According to r2SCAN+rVV10, the K-La-Bi compound K<sub>3</sub>LaBi<sub>2</sub> (#122) has a crystallographic density D<sub>x</sub> of 4.21 g/cc and an atomisation energy per atom of 2.69 eV per atom.
According to r2SCAN+rVV10, NaPbBrF2 (I4mm) has a crystallographic density D<sub>x</sub> of 5.95 g/cc, a formation energy ΔE<sub>cp</sub> relative to the most competing phases of 21 meV per atom and an atomisation energy per atom of 3.80 eV per atom.
At the DFT-r2SCAN level, the calcium uranium oxide Ca<sub>4</sub>U<sub>2</sub>O<sub>9</sub> (#158) shows a crystallographic density D<sub>x</sub> of 5.84 g/cc, a formation energy ΔE<sub>cp</sub> relative to the most competing phases of 7 meV per atom and an atomisation energy per atom of 6.46 eV per atom.
At the DFT-r2SCAN level, the lithium calcium iron nitride Li<sub>2</sub>Ca<sub>6</sub>Fe<sub>2</sub>N<sub>5</sub> (#12) shows a crystallographic density D<sub>x</sub> of 2.83 g/cc, a formation energy ΔE<sub>cp</sub> relative to the most competing phases of 53 meV per atom and an atomisation energy per atom of 4.00 eV per atom.
At the DFT-r2SCAN level, ordered Na<sub>0.5</sub>Li<sub>0.5</sub>BaF<sub>3</sub> (#14) shows a crystallographic density D<sub>x</sub> of 4.97 g/cc and an atomisation energy per atom of 4.90 eV per atom.
At the r2SCAN+rVV10 level, ordered PbGe<sub>0.5</sub>Si<sub>0.5</sub>O<sub>3</sub> (#146) shows a crystallographic density D<sub>x</sub> of 6.97 g/cc, a formation energy ΔE<sub>cp</sub> relative to the most competing phases of 52 meV per atom and an atomisation energy per atom of 5.21 eV per atom.
According to DFT-r2SCAN, the lithium gallium hydride LiGaH<sub>4</sub> (#88) has a crystallographic density D<sub>x</sub> of 2.28 g/cc, a formation energy ΔE<sub>cp</sub> relative to the most competing phases of 46 meV per atom and an atomisation energy per atom of 2.41 eV per atom.
At the DFT-r2SCAN level, CaBeGe (P4/nmm) shows a crystallographic density D<sub>x</sub> of 3.62 g/cc, a formation energy ΔE<sub>cp</sub> relative to the most competing phases of 61 meV per atom, an atomisation energy per atom of 3.70 eV per atom and a DOS(E<sub>F</sub>) of 0.10 per eV per atom.
At the DFT-r2SCAN level, Ga3Al2As3Te3 (P31m) shows a crystallographic density D<sub>x</sub> of 4.91 g/cc, a formation energy ΔE<sub>cp</sub> relative to the most competing phases of 65 meV per atom and an atomisation energy per atom of 3.27 eV per atom.
At the DFT-r2SCAN level, Lu12Ni2Sn3 (I4/mmm) shows a crystallographic density D<sub>x</sub> of 9.99 g/cc, an atomisation energy per atom of 4.59 eV per atom and a DOS(E<sub>F</sub>) of 0.49 per eV per atom.
According to DFT-r2SCAN, LiTiOF<sub>3</sub> (#1) has a crystallographic density D<sub>x</sub> of 2.72 g/cc, a formation energy ΔE<sub>cp</sub> relative to the most competing phases of 40 meV per atom and an atomisation energy per atom of 5.38 eV per atom.
At the r2SCAN+rVV10 level, the thallium tantalum nitride TlTaN<sub>2</sub> (#166) shows a crystallographic density D<sub>x</sub> of 11.95 g/cc, a formation energy ΔE<sub>cp</sub> relative to the most competing phases of 235 meV per atom and an atomisation energy per atom of 5.68 eV per atom.
According to DFT-PBE, CoMnO<sub>4</sub>H (#10) has a crystallographic density D<sub>x</sub> of 5.32 g/cc, a formation energy ΔE<sub>cp</sub> relative to the most competing phases of 42 meV per atom and an atomisation energy per atom of 4.66 eV per atom.
According to r2SCAN+rVV10, the gadolinium magnesium antimonide Gd<sub>2</sub>MgSb<sub>4</sub> (#115) has a crystallographic density D<sub>x</sub> of 6.93 g/cc, a formation energy ΔE<sub>cp</sub> relative to the most competing phases of 43 meV per atom, an atomisation energy per atom of 3.93 eV per atom and a DOS(E<sub>F</sub>) of 0.22 per eV per atom.
At the DFT-r2SCAN level, the Ta-Mn compound TaMn (#221) shows a crystallographic density D<sub>x</sub> of 13.87 g/cc, a formation energy ΔE<sub>cp</sub> relative to the most competing phases of -50 meV per atom, an atomisation energy per atom of 5.72 eV per atom and a DOS(E<sub>F</sub>) of 0.22 per eV per atom.
At the r2SCAN+U level, CoMoO5P (No. 62) shows a crystallographic density D<sub>x</sub> of 4.67 g/cc and a formation energy ΔE<sub>cp</sub> relative to the most competing phases of 11 meV per atom.